DFT results

zincblende GeSi in F-43m, No. 216, nickel-for-germanium substitution; r2SCAN with HSE06 band edges (remark: unreliable, as a larger cell changes the relaxation energy greatly; this method missed its lab check on levels); mean phonon energy ħω for electron capture at q = 0 32 meV
zincblende GaAs, manganese at an interstitial site; HSE06 hybrid DFT (remark: a lower state may be missing; unreliable, as a larger cell changes the relaxation energy greatly; this method missed its lab check on levels); average vibrational quantum for hole capture by a center of charge +1 22 meV